Computed values

Crystal & Case & Functional & Remark & Length of the jump through the saddle point [Å] & Largest net host-atom displacement for the hop across the barrier [Å] & Hopping barrier for that one jump from its shallower minimum, using coarser settings [eV] & Migration energy E$_m$ for that individual jump from its deeper side, computed with coarser settings [eV] \\
\hline
low-density amorphous SiO$_2$ & one HF molecule, diffusion bottleneck of a single cell, in an Si13O13 ring, centered 2.92 Å from the closest atom of the guest-free glass, closest contact d(H–O) = 2.60 Å & r2SCAN+rVV10 & the glass is a bond-switching model; a lower path may be missing & 2.2 & 0.1 & 0.08 & 0.16 \\